rhombohedral ISeTl3 (R-3) by r2SCAN+rVV10 → electron density-of-states effective mass 0.63 m₀, lightest principal electron mass 0.38 m₀, maximum directional electron effective mass 0.47 m₀, interband spacing to the next-higher band at the electron band edge 1.70 eV, hole DOS mass 1.80 m₀, minimum eigenvalue of the hole effective-mass tensor 0.18 m₀
hexagonal PtSe2 (P63mc) by r2SCAN+rVV10 → electron density-of-states effective mass 0.73 m₀, lightest principal electron mass 0.21 m₀, maximum directional electron effective mass 0.24 m₀, interband spacing to the next-higher band at the electron band edge 1.25 eV, hole DOS mass 1.47 m₀, minimum eigenvalue of the hole effective-mass tensor 0.37 m₀